First-principles data

r2SCAN+rVV10 predicts that interstitial Ag in Tl2Mg5Te8 (#119) (remark: may include the filling of a band) has an E_bind (single Ag interstitial) of 0.22 eV.

r²SCAN gives Zr4N5 (#12) a bulk modulus K of 164 GPa.

r²SCAN gives La3Sb2Se3 (P4/nmm) a cell volume per atom of 28.7 Å³ per atom.

r²SCAN predicts that Ni3In2Si3O12 (#62) has a modulus of rigidity of 63 GPa and a modulus of elasticity of 162 GPa.